DFT results

The etch step (*N)2(*NH)SiF + HF(g) + H2O(g) → (*N)2SiF2···*NH2 + H2O(g) (HF adding across the Si-N back bond (to *NH), with H2O as the proton's relay; biaxially strained by -2%) on NH2/NH-terminated β-Si3N4(0001) (6.0 NH2/nm², 6.0 NH/nm²) (supercell cross-section 1.44 nm²) was studied in RPBE//r²SCAN+rVV10 (remark: not checked against measurements), where its E_coads (both molecules before reaction, negative when bound) equals -0.71 eV.